{"compound": "Gd₁₁Y₅O₂₄", "space_group": "C2, No. 5", "method": "DFT-r2SCAN", "Gd a-axis RMS displacement at 298 K [Å]": 0.063, "rms vibrational amplitude of Gd in the b direction at 298 K [Å]": 0.063, "u_rms of Gd along c at 298 K [Å]": 0.063, "Y a-axis RMS displacement at 298 K [Å]": 0.065, "rms vibrational amplitude of Y in the b direction at 298 K [Å]": 0.066, "u_rms of Y along c at 298 K [Å]": 0.066}
{"compound": "FeCo₂B", "space_group": "Pnma, No. 62", "method": "DFT-r2SCAN", "B a-axis RMS displacement at 298 K [Å]": 0.067, "rms vibrational amplitude of B in the b direction at 298 K [Å]": 0.076, "u_rms of B along c at 298 K [Å]": 0.081}
{"compound": "Cu₂CdSiS₄", "space_group": "I-42m, No. 121", "method": "DFT-r2SCAN", "u_rms of S along c at 298 K [Å]": 0.095, "rms vibrational amplitude of sulfur in a direction perpendicular to c at 298 K [Å]": 0.094}
{"compound": "rubidium hypophosphite (RbH₂PO₂)", "space_group": "Pnma, No. 62", "method": "DFT-r2SCAN", "P a-axis RMS displacement at 298 K [Å]": 0.207, "rms vibrational amplitude of P in the b direction at 298 K [Å]": 0.171, "u_rms of P along c at 298 K [Å]": 0.186, "O a-axis RMS displacement at 298 K [Å]": 0.231, "rms vibrational amplitude of O in the b direction at 298 K [Å]": 0.159, "u_rms of O along c at 298 K [Å]": 0.229}